Calculated properties

Within r2SCAN meta-GGA, NdB₂C (Pbam) (remark: 4f moments left out) is found to have a magnetization M of 0.00 μ_B/atom.
Within r2SCAN+rVV10, Sr₂PrY₂As₄Br (R3̄m) (remark: 4f moments left out) is found to have a magnetization M of 0.00 μ_B/atom.
selenium dichloride (SeCl₂) (P2₁2₁2₁) was studied in r2SCAN+D4, where its magnetization M equals 0.00 μ_B/atom.
Within r2SCAN+rVV10, KNbS₂ (P2₁/m) (remark: the magnetic order is undecided) is found to have a magnetization M of 0.00 μ_B/atom.
Within r2SCAN meta-GGA, tetragonal La4310 (remark: the magnetic order is undecided) is found to have a magnetization M of 0.05 μ_B/atom.
LiAl2VN4 (Pmn21) was studied in r2SCAN meta-GGA, where its magnetization M equals 0.00 μ_B/atom.
ScTaB₄ (P6/mmm) was studied in r2SCAN meta-GGA, where its magnetization M equals 0.00 μ_B/atom.
NaPtRhO₄ (Imma) was studied in r2SCAN meta-GGA, where its magnetization M equals 0.00 μ_B/atom.